Calculated properties

formula	space group	system	theory	remark	top zone-centre optical mode [1/cm]
orthorhombic GaAl2N3	#44	using the ScAl2N3 cell parameters	PBEsol	without LO-TO splitting	634
tetragonal MgSnO2	#107	+1% biaxial strain parallel to (100), zero out-of-plane strain	LDA	without LO-TO splitting	582